Computed values

V_Na in Na4HgP2 in R-3m, no. 166 (Wyckoff 6c, x = 0, y = 0, z = 0.4) was studied in r²SCAN+rVV10 with HSE06 band edges (remark: further charges may be stable), where its acceptor level (0/−1) above Ev equals 0.72 eV and its acceptor level (0/−1) below Ec equals 0.86 eV. Zr_In in wurtzite indium antimonide in P6_3mc, no. 186 was studied in HSE06, where its donor level (+1/0) above Ev equals 0.37 eV and its donor level (+1/0) below Ec equals 0.00 eV. Within r²SCAN with HSE06 band edges, Al_i in La3AlO6 in Cmc2_1, no. 36 (remark: further charges may be stable) is found to have a transition level (+3/+1) above Ev of 4.18 eV and a transition level (+3/+1) below Ec of 1.62 eV. Within r²SCAN with HSE06 band edges, In_Cd in AgCd2AlO4 in I-42m, no. 121 is found to have a donor level (+1/0) above Ev of 1.34 eV and a donor level (+1/0) below Ec of 0.02 eV.